- WMoN2 (P3m1), neutral N vacancy (next to 1 Mo and 3 W), 36-atom cell: PBE density of states N(E) averaged over approximately EF ± 0.4 eV 0.665 states/eV per atom
- PdFeSi4 (R-3m): PBEsol density of states N(E) averaged over approximately EF ± 0.4 eV 0.404 states/eV per atom
- Rh2Ir (P-3m1), Ag on the Ir site, 25% Ag doping, in-plane biaxial strain of -1.6%, (0001) orientation (pseudocubic {111}): PBE density of states N(E) averaged over approximately EF ± 0.4 eV 1.353 states/eV per atom
- Ga4N2PAs (P3m1), neutral Ga-site vacancy (next to 3 As and 1 P), 32-atom supercell: RPBE density of states N(E) averaged over approximately EF ± 0.4 eV 0.136 states/eV per atom
- Al3Cu2 (P-3m1), Sn on the Al site (11-fold site), x_Sn = 5.56%: PBE density of states N(E) averaged over approximately EF ± 0.4 eV 0.310 states/eV per atom
- ordered Si6Sn0.5Ge0.5C5 (Amm2): PBEsol density of states N(E) averaged over approximately EF ± 0.4 eV 0.073 states/eV per atom, Si6C5Ge–Si6C5Sn mixing energy (Pmm2 endmembers as reference) 3.223 meV atom⁻¹
- Si3CGe2 (I-4m2): PBEsol density of states N(E) averaged over approximately EF ± 0.4 eV 0.131 states/eV per atom
- ordered VTa0.5Nb0.5O4 (Pm): r2SCAN+rVV10 density of states N(E) averaged over approximately EF ± 0.4 eV 0.354 states/eV per atom, spin polarisation near the Fermi level 70.00 %, maximum local spin moment 1.687 μB